| crystal | symmetry | case | method | result |
|---|---|---|---|---|
| BeLi2SiTe4 | I-4, No. 82 | under 4 GPa | DFT-PBEsol | lowest zone-center optical phonon frequency (negative if imaginary) 39.80 cm-1; average ε_∞ 7.594; orientationally averaged refractive index in the long-wavelength limit 2.756; Δn (n_e − n_o) 0.045 |
| SnMoS4 | Cm | - | rVV10 | density of electronic states g(E) within roughly 0.2 eV on either side of the Fermi level 0.357 states/eV per atom; G_Hill 17.71 GPa; Hill-averaged Young's modulus 45.72 GPa; isotropic Poisson ratio (VRH) 0.290 |